Q: What does GGA-PBEsol give for filled skutterudite LaFe4P12 (-1% biaxial strain parallel to (001))?
A: The strain energy is 3.582 meV per atom and the mean biaxial stress (tension positive) is -4.219 GPa.

Task: estimate the PET-OMAD-S (machine-learned potential) result for TaNbAsP (Pmm2) (uniaxial strain ∥ [010]: +0.8%).
Answer: strain energy 0.544 meV per atom and uniaxial tensile stress (negative in compression) 1.376 GPa

Q: What does PET-OMat-S (machine-learned potential) give for TaVCN (P3m1) (+1.5% biaxial strain parallel to (10-10))?
A: The strain energy is 9.718 meV per atom and the mean biaxial stress (tension positive) is 9.970 GPa.

Task: estimate the GGA-PBE result for HfZrNb2O8 (P-4m2) (-1% biaxial strain in the (001) plane).
Answer: strain energy 4.188 meV per atom and mean biaxial stress (tension positive) -5.756 GPa

Q: What does PBE+D3(BJ) give for In2Ga2S3Se (P3m1) (+1% biaxial strain parallel to (0001))?
A: The strain energy is 1.379 meV per atom and the mean biaxial stress (tension positive) is 0.975 GPa.

Task: estimate the GGA-PBEsol result for InAl2N3 (Cmc21) (-0.75% uniaxial strain along [001]).
Answer: strain energy 0.502 meV per atom and uniaxial tensile stress (negative in compression) -1.682 GPa

Task: estimate the PET-OMat-S (machine-learned potential) result for Hf2ZrMoN4 (P3m1) (+1% biaxial strain parallel to (0001)).
Answer: strain energy 2.522 meV per atom and mean biaxial stress (tension positive) 3.377 GPa

Q: What does PET-OMat-S (machine-learned potential) give for Sn3Si5 (C2/c) (-1.2% uniaxial strain along [100])?
A: The strain energy is 1.232 meV per atom and the uniaxial tensile stress (negative in compression) is -1.290 GPa.

Task: estimate the rigid-ion Morse (force field) result for Mg2ZnO3 (P-3m1) (uniaxial strain ∥ [0001]: -3.6%, transverse dimensions constant).
Answer: strain energy 12.72 meV per atom and uniaxial tensile stress (negative in compression) -12.28 GPa

Q: What does DFT-LDA give for CaZn3O4 (Amm2) (+2% biaxial strain parallel to (010))?
A: The strain energy is 6.307 meV per atom and the mean biaxial stress (tension positive) is 3.865 GPa.

Task: estimate the MACE-MPA-0 (machine-learned potential) result for ScInN2 (R-3m) (-1% biaxial strain in the (10-10) plane).
Answer: strain energy 2.463 meV per atom and mean biaxial stress (tension positive) -3.329 GPa

Task: estimate the PBE+D3(BJ) result for wurtzite GaAs (+1.2% biaxial strain parallel to (0001)).
Answer: strain energy 3.306 meV per atom and mean biaxial stress (tension positive) 1.870 GPa